compound & space group & system & theory & DOS near E_F (about ±0.4 eV) [states/eV per atom] \\
\hline
TiSnS2Se2 & P3m1, no. 156 & phosphorus on the sulfur site (P_S) (site 2 of 2), 25% P & PBE+D3(BJ) & 0.324 \\